First-principles data

At the B3LYP level, Ti2Hf5C7 (R3m, no. 160) shows an elastic tensor component C33 of 207.7 GPa, an elastic tensor component C44 of 59.17 GPa, a Poisson's ratio νH in the Hill approximation of 0.350, a polycrystalline longitudinal elastic wave velocity vl of 5.256 km s⁻¹, a vt (polycrystal) of 2.523 km s⁻¹ and a θD from the mean sound velocity of 339.9 K.